{"formula": "Ru substituting for Al at the Σ3 (111)[1-10] symmetric tilt grain boundary in CsCl-type NiAl", "case": "1.76 solute atoms per nm²", "xc": "LAK + Landauer transport", "remark": "the same calculation in r2SCAN missed its lab check on pure metals' clean boundaries; may not be converged", "solute-induced increase in specific grain boundary resistance [fΩ m²]": 0.317, "specific resistance (resistance × area) [fΩ m²]": 1.04, "mean electron reflection probability [%]": 52.7, "areal Landauer conductance [×10¹⁵ S/m²]": 0.5092}
{"formula": "C at the Σ3 (111)[1-10] symmetric tilt grain boundary (coherent twin) in fcc Ir", "case": "interstitial, 3.12 solute atoms per nm²", "xc": "PBEsol + Landauer transport", "remark": "the same calculation in r2SCAN missed its lab check on pure metals' clean boundaries; the solute hardly binds there; the solute's site lies off the boundary plane; may not be converged", "solute-induced increase in specific grain boundary resistance [fΩ m²]": 0.0952, "specific resistance (resistance × area) [fΩ m²]": 0.192, "mean electron reflection probability [%]": 26.8, "areal Landauer conductance [×10¹⁵ S/m²]": 1.401}
{"formula": "P at the Σ5 (210)[001] symmetric tilt grain boundary in bcc W", "case": "substituting for W, 1.11 solute atoms per nm²", "xc": "LAK + Landauer transport", "remark": "the same calculation in r2SCAN missed its lab check on pure metals' clean boundaries; the functionals differ widely on the added resistance; may not be converged", "solute-induced increase in specific grain boundary resistance [fΩ m²]": 0.12, "specific resistance (resistance × area) [fΩ m²]": 1.72, "mean electron reflection probability [%]": 56.2, "areal Landauer conductance [×10¹⁵ S/m²]": 0.3273}
{"formula": "P-for-Co substitution at the Σ3 (112)[11̄0] STGB of fluorite-structured CoSi₂", "case": "segregant areal density 0.96 nm^-2", "xc": "LAK + Landauer transport", "remark": "the same calculation in r2SCAN missed its lab check on pure metals' clean boundaries; may not be converged", "solute-induced increase in specific grain boundary resistance [fΩ m²]": -0.38, "specific resistance (resistance × area) [fΩ m²]": 1.43, "mean electron reflection probability [%]": 53.5, "areal Landauer conductance [×10¹⁵ S/m²]": 0.3745}
{"formula": "W substituting for Al at the Σ9 (221)[1-10] symmetric tilt grain boundary in CsCl-type RuAl", "case": "1.25 solute atoms per nm²", "xc": "LAK + Landauer transport", "remark": "the same calculation in r2SCAN missed its lab check on pure metals' clean boundaries; the solute hardly binds there; the solute's site lies off the boundary plane; may not be converged", "solute-induced increase in specific grain boundary resistance [fΩ m²]": 0.119, "specific resistance (resistance × area) [fΩ m²]": 1.02, "mean electron reflection probability [%]": 58.4, "areal Landauer conductance [×10¹⁵ S/m²]": 0.5725}
{"formula": "silver at a Σ5 (001) twist boundary in body-centered cubic molybdenum", "case": "replacing Mo, 1.01 solute atoms per nm²", "xc": "r2SCAN + Landauer transport", "remark": "this method missed its lab check on pure metals' clean boundaries; may not be converged", "solute-induced increase in specific grain boundary resistance [fΩ m²]": 0.010, "specific resistance (resistance × area) [fΩ m²]": 1.12, "mean electron reflection probability [%]": 58.1, "areal Landauer conductance [×10¹⁵ S/m²]": 0.5177}
{"formula": "Ag substituting for Cu at the Σ5 (310)[001] symmetric tilt grain boundary in θ-CuAl2", "case": "segregant areal density 2.2 nm^-2", "xc": "r2SCAN + Landauer transport", "remark": "this method missed its lab check on pure metals' clean boundaries; may include another fault beside the boundary; may not be converged", "solute-induced increase in specific grain boundary resistance [fΩ m²]": 0.003, "specific resistance (resistance × area) [fΩ m²]": 0.506, "mean electron reflection probability [%]": 31.9, "areal Landauer conductance [×10¹⁵ S/m²]": 0.6303}
{"formula": "S at the (11-24)[1-100] symmetric tilt grain boundary in hcp Ru", "case": "interstitial, 1.55 solute atoms per nm²", "xc": "PBEsol + Landauer transport", "remark": "the same calculation in r2SCAN missed its lab check on pure metals' clean boundaries; may not be converged", "solute-induced increase in specific grain boundary resistance [fΩ m²]": -0.076, "specific resistance (resistance × area) [fΩ m²]": 0.666, "mean electron reflection probability [%]": 53.9, "areal Landauer conductance [×10¹⁵ S/m²]": 0.8103}
{"formula": "Ag at the Σ9 (221)[11̄0] symmetric tilt grain boundary in fcc Rh", "case": "replacing Rh, 4.62 solute atoms per nm²", "xc": "LAK + Landauer transport", "remark": "the same calculation in r2SCAN missed its lab check on pure metals' clean boundaries; may not be converged", "solute-induced increase in specific grain boundary resistance [fΩ m²]": 0.154, "specific resistance (resistance × area) [fΩ m²]": 0.551, "mean electron reflection probability [%]": 55.6, "areal Landauer conductance [×10¹⁵ S/m²]": 1.010}
{"formula": "Ni solute at the fcc Al Σ3 (111)[11̄0] STGB (coherent twin)", "case": "replacing Al, 2.89 solute atoms per nm²", "xc": "r2SCAN + Landauer transport", "remark": "this method missed its lab check on pure metals' clean boundaries; the solute hardly binds there; the solute's site lies off the boundary plane; may not be converged", "solute-induced increase in specific grain boundary resistance [fΩ m²]": 0.077, "specific resistance (resistance × area) [fΩ m²]": 0.213, "mean electron reflection probability [%]": 22.9, "areal Landauer conductance [×10¹⁵ S/m²]": 1.077}
{"formula": "Si at the Σ9 (114)[11̄0] symmetric tilt grain boundary in fcc Cu", "case": "replacing Cu, 0.92 solute atoms per nm²", "xc": "PBEsol + Landauer transport", "remark": "the same calculation in r2SCAN missed its lab check on pure metals' clean boundaries; a lower structure may exist; may not be converged", "solute-induced increase in specific grain boundary resistance [fΩ m²]": 0.037, "specific resistance (resistance × area) [fΩ m²]": 0.155, "mean electron reflection probability [%]": 14.9, "areal Landauer conductance [×10¹⁵ S/m²]": 0.9651}